DFT results

LiCuHgHfO4 (P2/c, #13) by r2SCAN meta-GGA → G-modulus 29 GPa, modulus of elasticity 77 GPa
Y3ScO6 (Ia-3, #206) by r2SCAN meta-GGA → G-modulus 69 GPa, modulus of elasticity 181 GPa
CuSc15O16(SeO3)8 (P1, #1) by r2SCAN meta-GGA → G-modulus 51 GPa, modulus of elasticity 130 GPa
GdY17Ga6O36 (P1, #1) by r2SCAN meta-GGA → G-modulus 68 GPa, modulus of elasticity 177 GPa
In2Ga8As9P (P1, #1) by r2SCAN+rVV10 → G-modulus 43 GPa, modulus of elasticity 108 GPa
VReFeSi (F-43m, #216) by r2SCAN meta-GGA → G-modulus 137 GPa, modulus of elasticity 354 GPa
Cs3V13O28F12 (I-43m) by r2SCAN meta-GGA → G-modulus 10 GPa, modulus of elasticity 25 GPa
RbNa9Pt14Cu5Au (C2/m, #12) by r2SCAN meta-GGA → G-modulus 50 GPa, modulus of elasticity 129 GPa
Na2Ru2O7 (Ima2, #46) by r2SCAN meta-GGA → G-modulus 67 GPa, modulus of elasticity 171 GPa
Sr2PdAu (Amm2, #38) by r2SCAN meta-GGA → G-modulus 21 GPa, modulus of elasticity 54 GPa
CuHg2Be2GaTe6 (C2, #5) by r2SCAN+rVV10 → G-modulus 25 GPa, modulus of elasticity 66 GPa
Sc5Ta2C6Br (R-3m, #166) by r2SCAN meta-GGA → G-modulus 116 GPa, modulus of elasticity 282 GPa
Ba3Sr2Sc4NbO13 (P4/mmm, #123) by r2SCAN meta-GGA → G-modulus 67 GPa, modulus of elasticity 172 GPa
NbIr3PdAl (C2/m, #12) by r2SCAN meta-GGA → G-modulus 138 GPa, modulus of elasticity 353 GPa
Ta3Be2B4 (C2/m) by r2SCAN meta-GGA → G-modulus 246 GPa, modulus of elasticity 568 GPa
CaZn2N2 (P-3m1, #164) by r2SCAN meta-GGA → G-modulus 90 GPa, modulus of elasticity 221 GPa
layered monoclinic GeS2 by r2SCAN+rVV10 → G-modulus 11 GPa, modulus of elasticity 27 GPa [measured: GeS2 (amorphous): shear modulus 8.9 GPa, Young's modulus 20 GPa]
hexagonal delafossite YCuO2 by r2SCAN meta-GGA → G-modulus 36 GPa, modulus of elasticity 99 GPa
Sc3FeC4 (Immm) by r2SCAN meta-GGA → G-modulus 128 GPa, modulus of elasticity 308 GPa
NaBC (P63/mmc) by r2SCAN meta-GGA → G-modulus 118 GPa, modulus of elasticity 278 GPa
HfZrPd (P4/nmm, #129) by DFT (PBEsol) → G-modulus 56 GPa, modulus of elasticity 147 GPa
Rb2Ta3Ru8In2Sn5 (P4/mmm, #123) by r2SCAN+rVV10 → G-modulus 74 GPa, modulus of elasticity 184 GPa
Ti3B4F2 (P-3m1, #164) by r2SCAN meta-GGA → G-modulus 60 GPa, modulus of elasticity 144 GPa
orthorhombic LiGaSe2 by r2SCAN meta-GGA → G-modulus 19 GPa, modulus of elasticity 50 GPa